We ran r2SCAN on La2Zn6Ge3 in P-62m and found that its DOS(EF) is 0.098 per eV per atom.
When Na5RuO5 in C2/m is calculated with r2SCAN, the V/N is 12.5 Å3/atom.
When Sr3MgAl in Cmcm is calculated with r2SCAN, the V/N is 37.7 Å3/atom.
When IrPdZnAl in P4mm is calculated with r2SCAN, the average Ir Bader charge is -1.69 e, the average Pd Bader charge is -0.99 e, the average Zn Bader charge is 0.53 e and the average Al Bader charge is 2.15 e.
We ran r2SCAN on SrRu2Al9 in P6/mmm and found that its λ at the reflectance dip is 730 nm and its reflectance at the local minimum of the reflection spectrum is 38 %.
When AcPtSnO6 in P-31c is calculated with r2SCAN, the closest Pt–O contact distance is 1.98 Å, the closest Sn–O contact distance is 2.07 Å and the closest Ac–O contact distance is 2.53 Å.
When SrLaCuSi3 in Fmmm is calculated with r2SCAN, the imaginary part of the interband dielectric function at 0.5 eV is 17, the imaginary part of the interband dielectric function at 0.75 eV is 16, the imaginary part of the interband dielectric function at 1 eV is 16, the imaginary part of the interband dielectric function at 1.25 eV is 13, the imaginary part of the interband dielectric function at 1.5 eV is 15 and the imaginary part of the interband dielectric function at 2 eV is 13.
We ran r²SCAN+U on K2Na2NbW3O12 in Pmm2 and found that its E_form is -2.37 eV atom⁻¹.
We ran r²SCAN+rVV10 on Rb3Ce2TmS6 in C2/m and found that its closest Tm–S contact distance is 2.74 Å, its closest Ce–S contact distance is 2.87 Å and its closest Rb–S contact distance is 3.30 Å.
When BaGd2PdO5 in P4/mbm is calculated with r2SCAN, the EFG tensor eigenvalue Vzz for Ba is -7.37 ×10²¹ V/m², the ηQ(Ba) is 0.00, the unsigned quadrupole coupling constant (QCC) of Ba is 42.0 MHz, the highest zero-field quadrupole resonance frequency of the Ba nuclei is 21.0 MHz, the EFG tensor eigenvalue Vzz for Gd is 10.2 ×10²¹ V/m² and the ηQ(Gd) is 0.12.
We ran r2SCAN on GaAsO3 in Pcca and found that its energy separation ΔE to the next valence band is 0.15 eV.
When SrPb2MgCl8 in P2/m is calculated with r²SCAN+rVV10, the n-type DOS effective mass is 1.7 m_e, the effective density of states in the conduction band at 300 K is 5.4e+19 cm^-3, the splitting between the lowest and second-lowest conduction bands is 0.25 eV, the effective mass (holes) is 1.3 m_e, the hole density-of-states effective mass is 1.7 m_e and the effective density of states in the valence band at 300 K is 5.6e+19 cm^-3.
When Cs3LiIrO4 in C2/c is calculated with r²SCAN shifted to the HSE06 gap, the static refractive index n(0) is 1.95, the optical dielectric constant is 3.81, the real refractive index (589 nm) is 2.03, the birefringence in the long-wavelength limit is 0.118, the birefringence Δn at 589 nm is 0.160 and the energy at which direct absorption first reaches 1 per micrometre is 2.57 eV.
We ran r2SCAN on Ba2BiPdO6 in C2/m and found that its calculated Eg is 0.34 eV.
When Y3Pd2Ag in P4/mmm is calculated with r2SCAN, the E_form is -0.70 eV atom⁻¹.
We ran r2SCAN on Th2Zn17-type Pr2Fe17 and found that its nearest-neighbour spacing d(Fe–Fe) is 2.40 Å and its closest Pr–Fe contact distance is 3.08 Å.
We ran r2SCAN on CuScZrS4 in Imma and found that its EFG tensor eigenvalue Vzz for Cu is -0.91 ×10²¹ V/m², its ηQ(Cu) is 0.89, its unsigned quadrupole coupling constant (QCC) of Cu is 4.85 MHz, its highest zero-field quadrupole resonance frequency of the Cu nuclei is 2.73 MHz, its EFG tensor eigenvalue Vzz for Sc is 0.88 ×10²¹ V/m² and its ηQ(Sc) is 0.26.
When K2CaCu6O2(AsO4)4 in C2 is calculated with HSE06, the calculated Eg is 3.51 eV.
We ran r2SCAN on IrPdZnIn in Pmmm and found that its average QTAIM atomic volume of Ir is 19.7 Å³, its average QTAIM atomic volume of Pd is 16.8 Å³, its average QTAIM atomic volume of Zn is 11.3 Å³ and its average QTAIM atomic volume of In is 13.9 Å³.
When Y2Bi2O7 in Fd-3m is calculated with HSE06, the largest unsigned sphere-projected magnetic moment among oxygen sites is 0.23 Bohr magnetons and the largest unsigned sphere-projected magnetic moment among bismuth sites is 0.12 Bohr magnetons.
We ran r2SCAN on V4Cr3Al in P4/mmm and found that its V-3d N(EF) per eV per V atom is 0.89, its Cr-3d N(EF) per eV per Cr atom is 0.50 and its Al-3p N(EF) per eV per Al atom is 0.33.
When Ti3CSe in Cmcm is calculated with r2SCAN, the absorption cross section per particle volume (C_abs/V) for a small sphere immersed in water, 400 to 700 nm is 18 μm²/μm³ and the absorption cross section per particle volume (C_abs/V) for a small sphere immersed in water, 700 to 1350 nm is 5.2 μm²/μm³.
When Ba4Sb2SiS11 in Cmc21 is calculated with r²SCAN+rVV10, the average QTAIM atomic volume of Ba is 26.3 Å³, the average QTAIM atomic volume of Sb is 22.7 Å³, the average QTAIM atomic volume of Si is 5.4 Å³ and the average QTAIM atomic volume of S is 28.5 Å³.
We ran r2SCAN on Hf2Ti4In2C in Immm and found that its EFG tensor eigenvalue Vzz for C is -0.54 ×10²¹ V/m² and its ηQ(C) is 0.98.
When C2H6MnO6P2 in P-1 is calculated with r²SCAN + SOC, the MAE per unit volume is 0.036 MJ/m³, the magneto-crystalline anisotropy energy E_MCA is 0.036 meV per magnetic atom and the spin part of the magnetisation is 0.36 T.
We ran HSE06 on K3NpCl6 in P21/c and found that its calculated direct band gap is 3.82 eV.
When the Mössbauer signal from 119Sn nuclei in ZrTiSn in I4/mmm is calculated with r2SCAN, the tin isomer shift referenced to SnO2 or CaSnO3 is 1.67 mm/s, the electric quadrupole splitting at the tin nucleus is 0.12 mm/s, the EFG tensor eigenvalue Vzz for Sn is -1.40 ×10²¹ V/m² and the ηQ(Sn) is 0.00.
When Ce2NiN2 in I4/mmm is calculated with r2SCAN, the total magnetic moment per atom is 0.00 μB per atom.
We ran r2SCAN on La2BiO5 in C2 and found that its energy separation ΔE to the next valence band is 0.14 eV.
We ran HSE06 on LiPuO2(AsO4) in P-1 and found that its calculated Eg is 3.41 eV.
We ran r²SCAN+rVV10 on Te3Se in C2/m and found that its unscreened Drude plasma energy is 9.09 eV, its smallest principal Drude plasma energy ħω_p is 6.14 eV, its lowest plasmon energy ħω_pl is 5.86 eV, its LSPR quality factor −ε′/ε″ (λ = 633 nm) is 3.0, its absorptance averaged over the solar spectrum in the opaque limit is 10 % and its fraction of daylight transmitted by a 10-nm-thick film is 21 %.
We ran r²SCAN+rVV10 on TlPb2Cl5 in P21/c and found that its closest Pb–Cl contact distance is 2.87 Å and its closest Tl–Cl contact distance is 3.15 Å.